transition-state theory on rev-vdW-DF2//r2SCAN+rVV10 (no better than guessing on published processes) run on bare Cu(111) versus amorphous Ta2O5 with 4.7 OH per nm², initial uptake of HfCl4 after the inhibitor butylphosphonic acid (100 Pa; a layer with a one-molecule gap in each cell wherever it stays), precursor at 10 Pa (remark: this method missed its lab check on sticking probabilities; first steps on ideal surfaces, not a film's selectivity; one patch of a glass that a learned potential made; the slab has a lower form; this approach missed its lab check on selectivity; uptake on Cu(111) is rough; uptake on Ta2O5 is rough) finished: log10(R_Cu(111)/R_Ta2O5) for uptake at 150 °C = -13.9, log10(R_Cu(111)/R_Ta2O5) for uptake at 250 °C = -12.1, log10(R_Cu(111)/R_Ta2O5) for uptake at 350 °C = -10.8